First-principles data

We ran PET-OMat-S (machine-learned potential) on the Nb-Fe-Ni compound NbFeNi₂ [P4/mmm, No. 123] and found that its elastic constant C44 is 127.7 GPa, its highest zone-centre vibration of the computed cell is 252.7 cm⁻¹, its Poisson's ratio (Hill average) is 0.256, its longitudinal speed of sound in a polycrystal is 5.748 km/s, its transverse speed of sound in a polycrystal is 3.292 km/s and its elastic Debye temperature is 470.6 K.

When NbS₂H [R3m, No. 160] is calculated with rVV10, the elastic constant C44 is 12.39 GPa and the Poisson's ratio (Hill average) is 0.257.

We ran PET-OMat-S (machine-learned potential) on the Ni-Pt-Au-Zn compound NiPtAuZn [P4/mmm, No. 123] (1:1 superlattice) and found that its elastic constant C44 is 67.80 GPa, its Poisson's ratio (Hill average) is 0.366, its longitudinal speed of sound in a polycrystal is 3.917 km/s, its transverse speed of sound in a polycrystal is 1.800 km/s and its elastic Debye temperature is 247.5 K.

When titanium aluminum oxide (Ti₂AlO) [P6₃/mmc, No. 194] is calculated with SevenNet-0 (machine-learned potential), the elastic constant C44 is 58.47 GPa, the Poisson's ratio (Hill average) is 0.360, the longitudinal speed of sound in a polycrystal is 6.627 km/s, the transverse speed of sound in a polycrystal is 3.099 km/s and the elastic Debye temperature is 440.8 K.

When BaSrCaMg [P4mm] (1 + 1 superlattice) is calculated with MACE-MPA-0 (machine-learned potential), the elastic constant C44 is 15.72 GPa, the highest zone-centre vibration of the computed cell is 150.6 cm⁻¹, the Poisson's ratio (Hill average) is 0.248, the longitudinal speed of sound in a polycrystal is 3.291 km/s, the transverse speed of sound in a polycrystal is 1.905 km/s and the elastic Debye temperature is 177.6 K.

When potassium sodium telluride (KNaTe) [P4/nmm, No. 129] is calculated with PBEsol, the elastic constant C44 is 9.29 GPa, the highest zone-centre vibration of the computed cell is 185.5 cm⁻¹, the median energy of the optical transitions is 4.609 eV, the Poisson's ratio (Hill average) is 0.270, the longitudinal speed of sound in a polycrystal is 3.182 km/s and the transverse speed of sound in a polycrystal is 1.787 km/s.

When the Rh-Ni compound RhNi₃ [I4/mmm, No. 139] is calculated with PET-OMat-S (machine-learned potential), the elastic constant C44 is 126.8 GPa, the Poisson's ratio (Hill average) is 0.302, the longitudinal speed of sound in a polycrystal is 5.706 km/s, the transverse speed of sound in a polycrystal is 3.038 km/s and the elastic Debye temperature is 444.7 K.

We ran PET-OMat-S (machine-learned potential) on manganese iron germanide (MnFe₂Ge) [P4/mmm, No. 123] and found that its elastic constant C44 is 103.8 GPa, its Poisson's ratio (Hill average) is 0.323, its longitudinal speed of sound in a polycrystal is 5.629 km/s, its transverse speed of sound in a polycrystal is 2.880 km/s and its elastic Debye temperature is 417.0 K.